Calculations on a neutral Ge atom on Si's site in H-covered Si(001)-2×1, strained by −3.0% in its plane (2.22 nm² cell) with r²SCAN+rVV10 yield a mean Ge–host bond length with Ge in the top atomic layer of 2.38 Å, a mean distance from Ge in the second atomic layer to its bonded host neighbours of 2.37 Å, a mean length of the Ge atom's bonds to the host (in the third atomic layer (between the dimer rows)) of 2.38 Å, a mean length of the Ge atom's bonds to the host (in the third atomic layer (under a dimer row)) of 2.35 Å, a mean length of the Ge atom's bonds to the host (in the fourth atomic layer (between the dimer rows)) of 2.38 Å and a mean length of the Ge atom's bonds to the host (in the fourth atomic layer (under a dimer row)) of 2.34 Å.